{"formula": "c-boron nitride", "xc": "LDA", "shear modulus (Hill average) [GPa]": 405.2, "Young's modulus (Hill average) [GPa]": 905.3, "elastic constant C11 [GPa]": 820.5, "elastic constant C12 [GPa]": 180.7, "elastic constant C44 [GPa]": 474.6, "measured": "shear modulus = 405 GPa (cubic, polycrystal, 298 K, binderless sintered, grain size 2-12 um), Young's modulus = 850 GPa (cubic, ceramic, 298 K), C11 = 820 GPa (cubic, 298 K), C12 = 190 GPa (cubic, 298 K), C44 = 480 GPa (cubic)"}
{"formula": "rhombohedral KLiTa2O6", "sg": "R3", "xc": "PBEsol", "shear modulus (Hill average) [GPa]": 26.56, "Young's modulus (Hill average) [GPa]": 68.57, "elastic constant C11 [GPa]": 187.9, "elastic constant C12 [GPa]": 91.15, "elastic constant C13 [GPa]": 15.81}
{"formula": "cubic Cs2TeI6 (cesium tellurium iodide)", "sg": "Fm-3m", "xc": "PBE", "shear modulus (Hill average) [GPa]": 6.30, "Young's modulus (Hill average) [GPa]": 16.38, "elastic constant C11 [GPa]": 19.49, "elastic constant C12 [GPa]": 10.71, "elastic constant C44 [GPa]": 8.03}
{"formula": "trigonal PbSnBr6", "sg": "P312", "xc": "rev-vdW-DF2", "shear modulus (Hill average) [GPa]": 2.57, "Young's modulus (Hill average) [GPa]": 7.04, "elastic constant C11 [GPa]": 17.24, "elastic constant C12 [GPa]": 9.72, "elastic constant C13 [GPa]": 2.61}
{"formula": "Mn3Ni3BiP2", "sg": "P-6", "xc": "SevenNet-l3i5 (machine-learned potential)", "shear modulus (Hill average) [GPa]": 21.46, "Young's modulus (Hill average) [GPa]": 60.28, "elastic constant C11 [GPa]": 124.6, "elastic constant C12 [GPa]": 100.8, "elastic constant C13 [GPa]": 85.64, "elastic constant C33 [GPa]": 151.1}
{"formula": "zinc-blende copper(I) chloride", "xc": "revTPSS", "shear modulus (Hill average) [GPa]": 5.31, "Young's modulus (Hill average) [GPa]": 15.43, "elastic constant C11 [GPa]": 60.39, "elastic constant C12 [GPa]": 53.83, "elastic constant C44 [GPa]": 7.32, "measured": "shear modulus = 8.78 GPa (zincblende, Hill average from single-crystal stiffnesses, ultrasonic pulse), Young's modulus = 24.8 GPa, C11 = 45.4 GPa (sphalerite), C12 = 36.2 GPa (sphalerite, 300 K), C44 = 15.7 GPa (cubic ZnS structure)"}
{"formula": "AlNO4", "sg": "P3221", "xc": "MACE-MPA-0 (machine-learned potential)", "shear modulus (Hill average) [GPa]": 43.75, "Young's modulus (Hill average) [GPa]": 111.7, "energy relative to the P3121 structure [meV/atom]": 0.00, "Poisson's ratio (Hill average)": 0.277, "longitudinal speed of sound in a polycrystal [km/s]": 7.081, "transverse speed of sound in a polycrystal [km/s]": 3.933}
{"formula": "trigonal Cd3SSeTe", "sg": "P3m1", "xc": "PBEsol", "remark": "doubtful", "shear modulus (Hill average) [GPa]": 12.48, "Young's modulus (Hill average) [GPa]": 34.53, "elastic constant C11 [GPa]": 68.33, "elastic constant C12 [GPa]": 43.97, "elastic constant C13 [GPa]": 35.28, "elastic constant C33 [GPa]": 81.07}
{"formula": "orthorhombic BAlNAs", "sg": "Pmc21", "xc": "PBEsol", "shear modulus (Hill average) [GPa]": 67.57, "Young's modulus (Hill average) [GPa]": 176.2, "Poisson's ratio (Hill average)": 0.304, "longitudinal speed of sound in a polycrystal [km/s]": 7.513, "transverse speed of sound in a polycrystal [km/s]": 3.988, "elastic Debye temperature [K]": 573.5}
{"formula": "monoclinic Mg4Te3S", "sg": "Cm", "xc": "PET-OMat-S+D3(BJ) (machine-learned potential)", "shear modulus (Hill average) [GPa]": 11.99, "Young's modulus (Hill average) [GPa]": 32.71, "Poisson's ratio (Hill average)": 0.363, "longitudinal speed of sound in a polycrystal [km/s]": 3.965, "transverse speed of sound in a polycrystal [km/s]": 1.836, "elastic Debye temperature [K]": 198.4}
{"formula": "alpha-iron", "xc": "EAM (force field)", "shear modulus (Hill average) [GPa]": 81.78, "Young's modulus (Hill average) [GPa]": 212.6, "elastic constant C11 [GPa]": 242.0, "elastic constant C12 [GPa]": 144.9, "elastic constant C44 [GPa]": 116.0, "measured": "shear modulus = 81.6 GPa (bcc), Young's modulus = 200 GPa (α), C11 = 233.1 GPa (α, single crystal, 300 K, adiabatic), C12 = 141 GPa (α, bcc, single crystal, 298 K), C44 = 116 GPa (α, 298 K)"}
{"formula": "delafossite copper indium oxide", "xc": "PBE", "shear modulus (Hill average) [GPa]": 35.91, "Young's modulus (Hill average) [GPa]": 97.96, "elastic constant C11 [GPa]": 163.2, "elastic constant C12 [GPa]": 68.53, "elastic constant C13 [GPa]": 93.06}